According to r²SCAN+rVV10, CaBi3 (P-1) has a width of hyperbolic range of 0.00 eV and a mean interband ε2 from 800 to 2500 nm of 35.

According to r²SCAN, Ca2MgS3 (Immm) has a bulk modulus of 66 GPa.

According to r²SCAN, CsAg7S4 (P4/n) has a mean Bader basin volume (Cs) of 35.4 Å³, a mean Bader basin volume (Ag) of 19.3 Å³ and a mean Bader basin volume (S) of 23.9 Å³.

According to r²SCAN, Li3Au5 (Cmmm) has a formation energy of -0.46 eV per atom.

According to r²SCAN+rVV10, CaCe2I6 (C2/m) has a hole mass (along b) of 3.2 m_e and a hole mass (at 2° from c) of 6.6 m_e.

At the r²SCAN level, CaAuSn (Pnma) shows a resistivity times mean free path along worst axis of 46.2 ×10⁻¹⁶ Ω m².

According to r²SCAN, Ca5CuIn4 (P4/mmm) has a plasma frequency of 5.69 eV, a rms Fermi velocity of 8.19 ×10⁵ m/s, a resistivity times mean free path of 13.4 ×10⁻¹⁶ Ω m², a lowest plasma frequency of 5.23 eV, a highest plasma frequency of 5.91 eV and a resistivity times mean free path along best axis of 12.3 ×10⁻¹⁶ Ω m².

According to r²SCAN, Sr2NiZn7 (P-4m2) has a plasma frequency of 5.21 eV, a rms Fermi velocity of 6.25 ×10⁵ m/s, a resistivity times mean free path of 12.0 ×10⁻¹⁶ Ω m², a lowest plasma frequency of 3.76 eV, a highest plasma frequency of 5.80 eV and a resistivity times mean free path along best axis of 9.53 ×10⁻¹⁶ Ω m².

At the r²SCAN+rVV10 level, manganese bismuth telluride (Bi2MnTe4) (R-3m) shows a mean Bader basin volume (Bi) of 26.9 Å³, a mean Bader basin volume (Mn) of 14.6 Å³ and a mean Bader basin volume (Te) of 38.8 Å³.

According to HSE, Rb3MgH5 (I4/mcm) has a calculated band gap of 4.04 eV.

According to r²SCAN, K2HfTiO5 (Cmc2_1) has a distance to the next valence band of 0.00 eV.

At the r²SCAN+rVV10 level, BeCN2 (Cm) shows a formation energy of -0.53 eV per atom.